## D022 VAl3 (space group I4/mmm)
PBE results
mean carrier speed at the Fermi energy: 2.124 10⁵ m/s